{"compound": "TiCdTl2O4", "space_group": "#82", "method": "HSE06+BSE", "optical reflectance for 589 nm light [%]": 19.32, "refractive index at 589 nm": 2.568}
{"compound": "GaSeTe", "space_group": "#1", "method": "hybrid DFT (HSE06)", "unit-cell parameter a [Å]": 4.011, "cell parameter along the b axis [Å]": 6.090, "c [Å]": 7.296, "mass density [g/cm3]": 5.374, "⟨dNN⟩ [Å]": 2.478, "mean Ga–neighbor distance (4 nearest neighbors) [Å]": 2.579}
{"compound": "Rh2Zr", "space_group": "#62", "system": "(100) surface, 8.3 Å thick layer", "method": "DFT-PBEsol", "electronic density of states near the Fermi level (within about 0.2 eV) [states/eV per atom]": 0.820}
{"compound": "Ge2BiSb3Te8", "space_group": "#6", "method": "optB88-vdW", "remark": "doubtful", "electron effective mass m* [m₀]": 0.19}
{"compound": "KH", "space_group": "Fm-3m", "system": "Na substituting for K, 1 in 16", "method": "r2SCAN+D3(BJ)", "remark": "doubtful: it includes the strain energy of another functional's geometry", "substitutional energy [eV]": 0.27}
{"compound": "SnGeSi10", "space_group": "#25", "method": "hybrid DFT (HSE06)", "computed maximum bandgap in the neighbourhood of the Fermi energy [eV]": 0.836, "computed HOMO-LUMO gap [eV]": 0.836}
{"compound": "Cu4AuU", "space_group": "#216", "system": "neutral U-on-Au antisite (UAu), vs. pure elements, 24 atoms/cell", "method": "DFT (LDA)", "remark": "not the ground state; doubtful", "formation energy [eV]": 0.78}
{"compound": "CdPb2S3", "space_group": "#71", "system": "(001) surface, 18.2 Å thick layer", "method": "DFT (r2SCAN)", "surface energy [J/m²]": 0.42}
{"compound": "Mg2C3", "space_group": "#12", "system": "(010) surface, 11.6 Å thick layer", "method": "hybrid DFT (HSE06)", "surface energy [J/m²]": 0.73}
{"compound": "AgPt4Ca", "space_group": "#216", "system": "neutral Pt vacancy defect (VPt), vs. pure elements, 24 atoms/cell", "method": "hybrid DFT (HSE06)", "remark": "doubtful: it includes the strain energy of another functional's geometry", "formation energy [eV]": 2.03}
{"compound": "Mg2Cu4SiGeSe8", "space_group": "#38", "method": "DFT (LDA)", "computed band-gap energy [eV]": 0.39}
{"compound": "ScPdGe", "space_group": "P31m", "system": "Pb substituting for Ge (next to 6 Pd and 3 Sc), 1 in 9", "method": "DFT-PBEsol", "substitutional energy [eV]": 1.36}
{"compound": "InBiAg2S4", "space_group": "#31", "system": "Si-for-In substitution (SiIn), 1-in-4 replacement", "method": "hybrid DFT (HSE06)", "remark": "doubtful: it includes the strain energy of another functional's geometry", "substitutional energy [eV]": 0.39}
{"compound": "Zn3Se2Te", "space_group": "#21", "system": "neutral Se vacancy defect (VSe) (site 1 of 3), vs. pure elements, 24 atoms/cell", "method": "r2SCAN+SOC", "remark": "doubtful: it includes the strain energy of another functional's geometry", "formation energy [eV]": 3.77}
{"compound": "Hf2GaN", "space_group": "R-3m", "system": "Ta substituting for Hf, 1 in 14", "method": "DFT (r2SCAN)", "unit-cell parameter a [Å]": 3.192, "c [Å]": 20.73, "average bond length at the dopant site (3 nearest neighbors) [Å]": 2.178, "volumetric strain based on volume per atom [%]": -0.788}
{"compound": "HgPH3", "space_group": "P21/m", "system": "sheet, 2 layers", "method": "rVV10", "E_vac − E_VBM [eV]": 5.51}